The reaction Mo(NtBu)2(NMe2)2 → C12H29MoN4* + H* (by C-H scission; Mo(NtBu)2(NMe2)2 = bis(tert-butylimido)bis(dimethylamido)molybdenum) on bare Cu(111) (1.48 nm² cell, gas at 10 Pa) was studied in transition-state theory on optB88-vdW//r2SCAN+rVV10 (remark: r2SCAN+rVV10 missed its lab check on sticking probabilities), where its log10 of the rate constant of the reaction from the adsorbed state in s⁻¹ (250 °C) equals 4.7, its log10 of the reverse rate constant in s⁻¹ (250 °C) equals 9.5 and its log10 of the reaction probability per collision (250 °C) equals -4.8.
Within transition-state theory on optB88-vdW//r2SCAN+rVV10, the reaction O-[C3H9Si]* + Al(iBu)3 → O-Al(iBu)2* + [C3H9Si]iBu (Al(iBu)3 = triisobutylaluminium) at a full inhibitor layer of (dimethylamino)trimethylsilane (bound by SiMe3(NMe2) + H* → SiC3H9* + C2H7N; 0.7 per nm²) on methyl-terminated amorphous SiO2 with residual OH (2.8 Si-CH3 and 1.4 OH per nm²), a model of SiOCH (1.45 nm² cell, gas at 10 Pa) (remark: not checked against measurements; one patch of a glass that a learned potential made; the slab may have a lower form; with estimated vibrations) is found to have a log10 of the rate constant of the reaction from the adsorbed state in s⁻¹ (250 °C) of -7.2.
Within transition-state theory on HSE06-D3(BJ)//r2SCAN+rVV10, the reaction O-H* + HfCp(OMe)3 → O-Hf(C5H5)(OMe)2* + MeOH (HfCp(OMe)3 = (cyclopentadienyl)trimethoxohafnium) at a full inhibitor layer of butanethiol (bound by BuSH + OH* → C4H9S* + H2O; 3.3 per nm²) on a-HfO2 with a surface OH coverage of 6.7 per nm² (1.19 nm² cell, gas at 10 Pa) (remark: not checked against measurements; a surface atom is drawn up, over an unknown barrier; an unconfirmed saddle; one patch of a glass that a learned potential made; with estimated vibrations) is found to have a log10 of the rate constant of the reaction from the adsorbed state in s⁻¹ (250 °C) of -2.1.
The reaction O-H* + Hf(MeCp)2Me(OMe) → O-Hf(MeCp)2(OMe)* + CH4 (Hf(MeCp)2Me(OMe) = methoxo(methyl)bis(methylcyclopentadienyl)hafnium) on a-InGaZnO4 with a surface OH coverage of 6.9 per nm² (1.16 nm² cell, gas at 10 Pa) was studied in transition-state theory on HSE06-D3(BJ)//r2SCAN+rVV10 (remark: r2SCAN+rVV10 missed its lab check on sticking probabilities; one patch of a glass that a learned potential made; the slab has a lower form), where its log10 of the rate constant of the reaction from the adsorbed state in s⁻¹ (250 °C) equals 7.1.
Within transition-state theory on ωB97M-V//r2SCAN+rVV10, the reaction Ru(C5H5)* + H2 → RuH* + CpH on amorphous Al2O3, 7.2 OH per nm², after the RuCp2 reaction O-H* + RuCp2 → O-Ru(C5H5)* + CpH (1.11 nm² cell, gas at 10 Pa) (remark: not checked against measurements; a bond of the adsorbed molecule is much longer than in the gas; a lower path may exist; one patch of a glass that a learned potential made; the slab has a lower form; with estimated vibrations) is found to have a log10 of the rate constant of the reaction from the adsorbed state in s⁻¹ (250 °C) of -0.6.
The reaction Mo(cht)(CO)3 → Mo(cht)(CO)2* + CO* (Mo(cht)(CO)3 = tricarbonyl(cycloheptatriene)molybdenum) at a full inhibitor layer of 3-hexyne (bound by hexyne → C6H9* + ½ H2; 2.8 per nm²) on bare TiN(100) surface (1.78 nm² cell, gas at 10 Pa) was studied in transition-state theory on optB88-vdW//r2SCAN+rVV10 (remark: not checked against measurements; from a constrained structure, not a true saddle; with estimated vibrations), where its log10 of the rate constant of the reaction from the adsorbed state in s⁻¹ (250 °C) equals -7.8.
Within transition-state theory on ωB97M-V//r2SCAN+rVV10, the reaction MoO2Br* + H2 → MoHOBr(OH)* on amorphous Ta2O5 with 4.7 OH per nm², carrying the product of O-H* + MoO2Br2 → O-MoO2Br* + HBr (1.27 nm² cell, gas at 10 Pa) (remark: not checked against measurements; one patch of a glass that a learned potential made; the precursor's own reaction is doubtful; the reference surface relaxed to a lower form; the slab has a lower form; with estimated vibrations) is found to have a log10 of the rate constant of the reaction from the adsorbed state in s⁻¹ (250 °C) of -6.3.
Within transition-state theory on optB88-vdW//r2SCAN+rVV10, the reaction Ru(EtCp)2 → Ru(EtCp)* + EtCp* (Ru(EtCp)2 = bis(ethylcyclopentadienyl)ruthenium) at a full inhibitor layer of aniline (bound by aniline → C6H6N* + ½ H2; 2.7 per nm²) on pristine W(110) (1.48 nm² cell, gas at 10 Pa) (remark: not checked against measurements; a structure isn't fully relaxed; from a constrained structure, not a true saddle; with estimated vibrations) is found to have a log10 of the rate constant of the reaction from the adsorbed state in s⁻¹ (250 °C) of -35.3.
The reaction [C4H9S]* + SiH2(NEt2)2 → NEt2* + [C4H9S]SiH2(NEt2) (SiH2(NEt2)2 = bis(diethylamino)silane) at a full inhibitor layer of butanethiol (bound by BuSH → C4H9S* + ½ H2; 5.7 per nm²) on pristine Ru(0001) (1.57 nm² cell, gas at 10 Pa) was studied in transition-state theory on optB88-vdW//r2SCAN+rVV10 (remark: not checked against measurements; from a constrained structure, not a true saddle; with estimated vibrations), where its log10 of the rate constant of the reaction from the adsorbed state in s⁻¹ (250 °C) equals -60.2.
The reaction [C9H21NO3Si]H* + Hf(NMe2)4 → [C9H21NO3Si]Hf(NMe2)3* + HNMe2 (Hf(NMe2)4 = tetrakis(dimethylamido)hafnium) at a full inhibitor layer of (3-aminopropyl)triethoxysilane (bound by APTES → SiC9H22NO3* + H*; 1.7 per nm²), less one molecule per cell, on a-Si3N4 surface bearing 4.3 NH2 groups and 4.3 NH groups per nm² (1.16 nm² cell, gas at 10 Pa) was studied in transition-state theory on ωB97M-V//r2SCAN+rVV10 (remark: not checked against measurements; its edge-sharing tetrahedra may be unusually reactive; one patch of a glass that a learned potential made; the slab has a lower form; with estimated vibrations), where its log10 of the rate constant of the reaction from the adsorbed state in s⁻¹ (250 °C) equals -4.1.
The reaction HfCl4 → HfCl3* + Cl* at a full inhibitor layer of butanethiol (bound by BuSH → C4H9S* + ½ H2; 5.4 per nm²), less one molecule per cell, on pristine Pt(111) (1.67 nm² cell, gas at 10 Pa) was studied in transition-state theory on rev-vdW-DF2//r2SCAN+rVV10 (remark: not checked against measurements; from a constrained structure, not a true saddle; the inhibitors move aside, over an unknown barrier; the top may be a constrained point on the way into the layer; with estimated vibrations), where its log10 of the rate constant of the reaction from the adsorbed state in s⁻¹ (250 °C) equals 12.8, its log10 of the reverse rate constant in s⁻¹ (250 °C) equals 10.1 and its log10 of the forward rate per site in s⁻¹, ignoring the reverse reaction (250 °C) equals 2.7.
The reaction Ru(EtCp)2 → C14H17Ru* + H* (by C-H scission, and then H2O leaves to the gas; Ru(EtCp)2 = bis(ethylcyclopentadienyl)ruthenium) at a full inhibitor layer of butanethiol (bound by BuSH + OH* → C4H9S* + H2O; 4.1 per nm²), less one molecule per cell, on amorphous MoO3 with 4.1 OH per nm² (a model of molybdenum's native oxide) (1.46 nm² cell, gas at 10 Pa) was studied in transition-state theory on optB88-vdW//r2SCAN+rVV10 (remark: not checked against measurements; one patch of a glass that a learned potential made; with estimated vibrations), where its log10 of the rate constant of the reaction from the adsorbed state in s⁻¹ (250 °C) equals -7.8.
The reaction Mo(CO)6 → Mo(CO)5* + CO* at a full inhibitor layer of diethyl sulfide (bound by Et2S → C2H5S* + C2H5*; 2.6 per nm²) on pristine Mo(110) (1.54 nm² cell, gas at 10 Pa) was studied in transition-state theory on rev-vdW-DF2//r2SCAN+rVV10 (remark: not checked against measurements; from a constrained structure, not a true saddle; other bonds change too; the inhibitors move aside, over an unknown barrier; the top may be a constrained point on the way into the layer; with estimated vibrations), where its log10 of the rate constant of the reaction from the adsorbed state in s⁻¹ (250 °C) equals -4.3.
The reaction Hf(NMe2)4 → Hf(NMe2)3* + NMe2* (Hf(NMe2)4 = tetrakis(dimethylamido)hafnium) at a full inhibitor layer of ethanol (bound by EtOH → C2H5O* + ½ H2; 7.8 per nm²), less one molecule per cell, on uncovered cubic TaN(100) in a distorted form (1.54 nm² cell, gas at 10 Pa) was studied in transition-state theory on optB88-vdW//r2SCAN+rVV10 (remark: not checked against measurements; a structure isn't fully relaxed; from a constrained structure, not a true saddle; its electronic state is in doubt; the ideal slab's distortion is peculiar to this cell; the inhibitors move aside, over an unknown barrier; with estimated vibrations), where its log10 of the rate constant of the reaction from the adsorbed state in s⁻¹ (250 °C) equals -30.2.
Within transition-state theory on rev-vdW-DF2//r2SCAN+rVV10, the reaction Mo(PhEt)(PhEt·H)* + H2 → MoH(PhEt)(PhEt·H)* + H* (with that H on an atom that held the fragment) on a-TiO2/O-Mo(PhEt)(PhEt·H)* with 4.1 OH nm⁻², formed via O-H* + Mo(PhEt)2 → O-Mo(PhEt)(PhEt·H)* (1.46 nm² cell, gas at 10 Pa) (remark: not checked against measurements; a lower path may exist; one patch of a glass that a learned potential made; the precursor's own reaction is doubtful; with estimated vibrations) is found to have a log10 of the rate constant of the reaction from the adsorbed state in s⁻¹ (250 °C) of -1.8.
Within transition-state theory on rev-vdW-DF2//r2SCAN+rVV10, the reaction Hf(NMe2)4 → Hf(NMe2)3* + NMe2* (Hf(NMe2)4 = tetrakis(dimethylamido)hafnium) at a full inhibitor layer of ethanol (bound by EtOH → C2H5O* + H*; 5.1 per nm²), less one molecule per cell, on clean C54-TiSi2(001) surface (1.57 nm² cell, gas at 10 Pa) (remark: not checked against measurements; a lower path may exist; from a constrained structure, not a true saddle; the slab has a lower form; with estimated vibrations) is found to have a log10 of the rate constant of the reaction from the adsorbed state in s⁻¹ (250 °C) of -5.6.